Q: What does r²SCAN+rVV10 give for the reaction Cu-[C4H11Si]* + HfCl4 → Cu-HfCl3* + [C4H11Si]Cl at a full inhibitor layer of butylsilane (bound by SiH3(nBu) → SiC4H11* + ½ H2; 6.1 per nm²), less one molecule per cell, on bare Cu(111) (1.48 nm² cell) (remark: not checked against measurements; from a constrained structure, not a true saddle)?
A: The ETS relative to the separated reactants is 1.98 eV and the activation barrier from the adsorbed state is 2.46 eV.

Task: estimate the transition-state theory on ωB97M-V//r²SCAN+rVV10 result for the reaction O-[C3H9Si]* + TiI4 → O-TiI3* + [C3H9Si]I at a full inhibitor layer of (dimethylamino)trimethylsilane (bound by SiMe3(NMe2) + H* → SiC3H9* + C2H7N; 0.7 per nm²) on methylated a-SiO2 slab modeling SiOCH, bearing 2.8 Si-CH3 groups and 1.4 OH groups per nm² (1.45 nm² slab cell, gas phase at 10 Pa) (remark: not checked against measurements; one patch of a glass that a learned potential made; the slab may have a lower form; with estimated vibrations).
Answer: log10[k(400 °C)/s⁻¹] for the adsorbed precursor state reacting -1.4

Task: estimate the transition-state theory on HSE06-D3(BJ)//r²SCAN+rVV10 result for the reaction F* + Hf(OtBu)4 → OtBu* + HfF(OtBu)3 (Hf(OtBu)4 = tetrakis(tert-butoxo)hafnium) on amorphous Si3N4 with 4.3 × 10¹⁴ F/cm² and 4.3 × 10¹⁴ NH/cm² (1.16 nm² slab cell, gas phase at 10 Pa) (remark: r2SCAN+rVV10 missed its lab check on sticking probabilities; crowded by its periodic images; its edge-sharing tetrahedra may be unusually reactive; one patch of a glass that a learned potential made; the slab has a lower form; with estimated vibrations).
Answer: log10 of the site-normalized net reaction rate in s⁻¹ at 150 °C, with competing channels neglected -5.7, log10 of the site-normalized net reaction rate in s⁻¹ at 250 °C, with competing channels neglected -5.7, log10 of the site-normalized net reaction rate in s⁻¹ at 350 °C, with competing channels neglected -5.6 and log10 of the site-normalized net reaction rate in s⁻¹ at 450 °C, with competing channels neglected -5.6

Task: estimate the transition-state theory on optB88-vdW//r²SCAN+rVV10 result for MoF6 adsorbed on a full inhibitor layer of (dimethylamino)trimethylsilane (bound by SiMe3(NMe2) → SiC5H14N* + ½ H2; 2.0 per nm²) on bare W(110) (1.48 nm² cell, gas at 10 Pa) (remark: not checked against measurements; with estimated vibrations).
Answer: log10 of the equilibrium site occupancy (fraction of sites) by the intact molecule at 400 °C, neglecting reactions 0.0

Task: estimate the transition-state theory on optB88-vdW//r²SCAN+rVV10 result for the reaction C4H4N* + H2 → pyrrole + H* at a full inhibitor layer of pyrrole (bound by pyrrole → C4H4N* + ½ H2; 3.9 per nm²) on clean (100)-oriented TiN surface (1.78 nm² slab cell, gas phase at 10 Pa) (remark: r2SCAN+rVV10 missed its lab check on layers' densities and losses; a lower path may exist; includes a rearrangement of the surface).
Answer: log10 of the site-normalized net reaction rate in s⁻¹ at 150 °C, with competing channels neglected -8.0, log10 of the site-normalized net reaction rate in s⁻¹ at 250 °C, with competing channels neglected -6.0, log10 of the site-normalized net reaction rate in s⁻¹ at 350 °C, with competing channels neglected -4.6 and log10 of the site-normalized net reaction rate in s⁻¹ at 450 °C, with competing channels neglected -3.6

Q: What does transition-state theory on rev-vdW-DF2//r²SCAN+rVV10 give for the reaction C8H18O3P* + H2O → OctPO3H2 + OH* at a full inhibitor layer of octylphosphonic acid (bound by OctPO3H2 + OH* → PC8H17O3* + H* + H2O; 5.0 per nm²) on amorphous HfO2 surface with an OH density of 6.7 nm⁻² (1.19 nm² slab cell, gas phase at 10 Pa) (remark: r2SCAN+rVV10 missed its lab check on layers' densities and losses; a higher saddle may lie on the way; an unconfirmed saddle; one patch of a glass that a learned potential made; other bonds change too; the top comes before the co-reactant splits; with estimated vibrations)?
A: The Arrhenius activation energy Ea with the adsorbed state as initial state, T = 250 °C is 0.58 eV, the log10[k(250 °C)/s⁻¹] for the adsorbed precursor state reacting is 9.4, the log10(k_−1/s⁻¹) for the reverse step at 250 °C is 12.7 and the log10 γ (γ = reaction probability per collision) at 250 °C is -8.4.

Task: estimate the optB88-vdW//r²SCAN+rVV10 result for MoCl5 adsorbed on a full inhibitor layer of FC6H4NH2 (bound by FC6H4NH2 → C6H5NF* + ½ H2; 2.6 per nm²), less one molecule per cell, on bare Mo(110) (1.54 nm² cell) (remark: not checked against measurements; its electronic state is in doubt).
Answer: adsorption energy of the intact molecule, negative when bound -4.62 eV

Task: estimate the transition-state theory on optB88-vdW//r²SCAN+rVV10 result for the reaction TiCl4 → TiCl4* (between the inhibitors) at a full inhibitor layer of bis(dimethylamino)dimethylsilane (bound by SiMe2(NMe2)2 → SiC6H17N2* + ½ H2; 1.9 per nm²) on clean (0001) facet of Ru (1.57 nm² slab cell, gas phase at 10 Pa) (remark: not checked against measurements; from a constrained structure, not a true saddle; other bonds change too; the inhibitors move aside, over an unknown barrier; the top may be a constrained point on the way into the layer; with estimated vibrations).
Answer: log10(k_−1/s⁻¹) for the reverse step at 250 °C -0.9

Q: What does r²SCAN+rVV10 give for the reaction Ge-H* + MoOCl4 → Ge-MoOCl3* + HCl on Si0.5Ge0.5(100) carrying OH on the Si and H on the Ge of each dimer, alternately on either side of the row (1.22 nm² surface unit cell) (remark: not checked against measurements; one random arrangement of the alloy)?
A: The reaction energy with the products still adsorbed, referenced to the separated reactants is -1.02 eV, the ΔE, separated reactants → separated products is -0.99 eV and the desorption energy E_des of the gas-phase product is 0.03 eV.

Task: estimate the HSE06-D3(BJ)//r²SCAN+rVV10 result for the reaction Si-H* + Hf(OiPr)4 → Si-OiPr* + HfH(OiPr)3 (Hf(OiPr)4 = tetraisopropoxohafnium) on Si(100)-(2×1) with H-Si-Si-H surface dimers (one H per dimer atom) (2.36 nm² surface unit cell) (remark: r2SCAN+rVV10 missed its lab check on barriers).
Answer: activation barrier from the adsorbed state 0.99 eV and ETS relative to the separated reactants 0.05 eV